crystal	space group	system	method	result
NNb	P-6m2	migration of the Li interstitial	DFT (r2SCAN)	Bader atomic charge of lithium in the transition-state configuration 0.75 e; magnetic moment of Li at the transition state 0 μ_B; saddle-point relaxation volume 10.6 Å³; nearest lithium-nitrogen distance at the transition state 1.63 Å; nearest lithium-niobium distance at the transition state 1.89 Å
ScAl	Pm-3m	Li on Al's site	DFT (r2SCAN)	Li Bader charge 0.82 e; atomic magnetic moment of lithium 0 μ_B; defect relaxation volume 2.1 Å³; minimum Li-Sc distance 2.90 Å; minimum Li-Al distance 3.33 Å